Calculated properties

Ag2SnSe3 (Cmc21), (010) facet, slab thickness = 7.3 Å; HLE16; ionization potential 7.00 eV
alpha-quartz GeO2 (P3121), (10-11) surface, 10.3 Å film; DFT-PBEsol; ionization potential 7.60 eV
Cd3HgS3Se (Cm), (010) surface, 8.4 Å film; r²SCAN+D4; ionization potential 6.14 eV
rubidium trichlorostannate (P21/m), (001) facet, slab thickness = 7.8 Å; OFR2; ionization potential 5.68 eV
CaZnSn (F-43m), (110) facet, slab thickness = 7.0 Å; optB88-vdW; ionization potential 4.00 eV
HgTlCl, film, in (100) orientation,, ≈9-Å-thick layer, indices in the ordered crystal's lattice basis; DFT (LDA); ionization potential 5.45 eV
platinum ditelluride (C2/m), freestanding sheet, 1-layer-thick film; GAM; ionization potential 4.59 eV
Li4CaSb2 (R-3m), (10-11) facet, slab thickness = 7.9 Å; r²SCAN+rVV10; ionization potential 2.68 eV
KBaSb (P63/mmc), (11-20) facet, slab thickness = 8.9 Å; DFT-r2SCAN; ionization potential 2.85 eV
tristrontium dibismuthide (P-3m1), (11-20) facet, slab thickness = 5.6 Å; HSEsol; ionization potential 3.49 eV
InGaNAs (Cm), (010) facet, slab thickness = 7.4 Å; HSE12s (remark: doubtful: this k-mesh is coarse for a metal); ionization potential 4.85 eV
Rb3HCl2 (P-3m1), (11-20) facet, slab thickness = 9.0 Å; DFT-PBEsol; ionization potential 3.78 eV